Computed values

According to LAK on r2SCAN geometries, heavily N-doped 4H-SiC (P6_3mc) with 6.25% substitution on the C sublattice (3.0×10²¹ cm⁻³) (periodic array of neutral dopants, site beside 4 Si (quasi-cubic), at the undoped r2SCAN lattice, site symmetry 3m, no spin-orbit coupling) (remark: not checked against measurements; another form is close in energy, and other methods may prefer it) has a number of conduction electrons per impurity atom of 1.
According to LAK on r2SCAN geometries, GaN:Te (P6₃mc) with [Te] = 6.1×10²⁰ cm⁻³ (1.39% of N sites) (periodic array of neutral dopants, at the undoped r2SCAN lattice, no spin-orbit coupling) (remark: not checked against measurements) has a number of conduction electrons per impurity atom of 1.
According to HSE06 on r2SCAN geometries, InGaZnO4 (R3m) with Sn on 11.1% of the Ga sites (1.4×10²¹ cm⁻³) (crystal with Ga and Zn in separate layers, periodic array of neutral dopants, at the undoped r2SCAN lattice, no spin-orbit coupling) (remark: not checked against measurements) has a number of conduction electrons per impurity atom of 1 and a calculated undoped band-gap energy E_g0 of 2.995 eV.
At the LAK on r2SCAN geometries level, monoclinic Ga2O3 (β phase, C2/m) with a substitutional F density of 9.5×10²⁰/cm³ (1.67% of the O lattice sites) (periodic array of neutral dopants, site beside 3 Ga (1 of them tetrahedral), at the undoped r2SCAN lattice, site symmetry m, no spin-orbit coupling) (remark: not checked against measurements; another form is close in energy, and other methods may prefer it) shows a number of conduction electrons per impurity atom of 1.